Calculated properties

Na3Al(HPO4)(PO4)(OH) in C2/m by r2SCAN => ratio of bulk modulus to shear modulus 1.89, longitudinal wave speed cL 6.48 km/s, transverse sound velocity 3.61 km/s, mean acoustic wave velocity 4.02 km/s, Debye temperature 538 K, κL,min 1.5 W/m·K
La4BiSbS2 in P2/m by r²SCAN+rVV10 (remark: metallic, and in good metals electrons carry most of the heat) => ratio of bulk modulus to shear modulus 1.82, longitudinal wave speed cL 4.24 km/s, transverse sound velocity 2.39 km/s, mean acoustic wave velocity 2.66 km/s, Debye temperature 254 K, κL,min 0.52 W/m·K
C16H24Cl2N2O4 in P-1 by r²SCAN+rVV10 => ratio of bulk modulus to shear modulus 1.87, longitudinal wave speed cL 4.44 km/s, transverse sound velocity 2.48 km/s, mean acoustic wave velocity 2.76 km/s, Debye temperature 405 K, κL,min 1.3 W/m·K
BaCaGa4O8 in Imm2 by r2SCAN => ratio of bulk modulus to shear modulus 2.05, longitudinal wave speed cL 5.52 km/s, transverse sound velocity 3.00 km/s, mean acoustic wave velocity 3.35 km/s, Debye temperature 414 K, κL,min 1.1 W/m·K
CaAg2GaAl in Imm2 by r2SCAN (remark: metallic, and in good metals electrons carry most of the heat) => ratio of bulk modulus to shear modulus 3.98, longitudinal wave speed cL 3.89 km/s, transverse sound velocity 1.69 km/s, mean acoustic wave velocity 1.91 km/s, Debye temperature 207 K, κL,min 0.54 W/m·K
Ca8Zn2Ga in C2/m by r2SCAN (remark: metallic, and in good metals electrons carry most of the heat) => ratio of bulk modulus to shear modulus 1.86, longitudinal wave speed cL 4.15 km/s, transverse sound velocity 2.32 km/s, mean acoustic wave velocity 2.59 km/s, Debye temperature 243 K, κL,min 0.49 W/m·K
Cu2Al2Te3S in C2 by r²SCAN+rVV10 => ratio of bulk modulus to shear modulus 2.21, longitudinal wave speed cL 4.55 km/s, transverse sound velocity 2.41 km/s, mean acoustic wave velocity 2.70 km/s, Debye temperature 276 K, κL,min 0.62 W/m·K
EuCu2Si2 in I4/mmm by r2SCAN (remark: metallic, and in good metals electrons carry most of the heat) => ratio of bulk modulus to shear modulus 1.48, longitudinal wave speed cL 5.33 km/s, transverse sound velocity 3.18 km/s, mean acoustic wave velocity 3.51 km/s, Debye temperature 412 K, κL,min 1.0 W/m·K
Y7Co6Sn23 in P-3m1 by r2SCAN (remark: metallic, and in good metals electrons carry most of the heat) => ratio of bulk modulus to shear modulus 1.56, longitudinal wave speed cL 4.47 km/s, transverse sound velocity 2.63 km/s, mean acoustic wave velocity 2.92 km/s, Debye temperature 309 K, κL,min 0.69 W/m·K
AcNbO4 in I41/a by r2SCAN => ratio of bulk modulus to shear modulus 3.05, longitudinal wave speed cL 4.78 km/s, transverse sound velocity 2.28 km/s, mean acoustic wave velocity 2.57 km/s, Debye temperature 308 K, κL,min 0.84 W/m·K
Ba7SiO4(BO3)3Br in P63mc by r2SCAN => ratio of bulk modulus to shear modulus 2.35, longitudinal wave speed cL 4.57 km/s, transverse sound velocity 2.38 km/s, mean acoustic wave velocity 2.67 km/s, Debye temperature 312 K, κL,min 0.80 W/m·K
AuTi4N3 in P63/mmc by r2SCAN (remark: metallic, and in good metals electrons carry most of the heat) => ratio of bulk modulus to shear modulus 2.00, longitudinal wave speed cL 6.99 km/s, transverse sound velocity 3.83 km/s, mean acoustic wave velocity 4.27 km/s, Debye temperature 565 K, κL,min 1.6 W/m·K
BaMnIrAs2 in I-4m2 by r2SCAN (remark: metallic, and in good metals electrons carry most of the heat) => ratio of bulk modulus to shear modulus 2.16, longitudinal wave speed cL 3.80 km/s, transverse sound velocity 2.03 km/s, mean acoustic wave velocity 2.27 km/s, Debye temperature 243 K, κL,min 0.56 W/m·K
Cs2GeSe2S in C2/m by r²SCAN+rVV10 => ratio of bulk modulus to shear modulus 2.26, longitudinal wave speed cL 2.49 km/s, transverse sound velocity 1.31 km/s, mean acoustic wave velocity 1.47 km/s, Debye temperature 132 K, κL,min 0.26 W/m·K
La2WO6 in P21/c by r2SCAN => ratio of bulk modulus to shear modulus 1.93, longitudinal wave speed cL 4.11 km/s, transverse sound velocity 2.27 km/s, mean acoustic wave velocity 2.53 km/s, Debye temperature 304 K, κL,min 0.78 W/m·K
La2ScPd3Ga4 in P-4m2 by r2SCAN (remark: metallic, and in good metals electrons carry most of the heat) => ratio of bulk modulus to shear modulus 3.92, longitudinal wave speed cL 4.12 km/s, transverse sound velocity 1.80 km/s, mean acoustic wave velocity 2.03 km/s, Debye temperature 221 K, κL,min 0.57 W/m·K